r²SCAN+rVV10 predicts that DyWO4Cl (space group C2/m) (remark: 4f moments left out) has a magnetic moment of 0.00 μB per atom.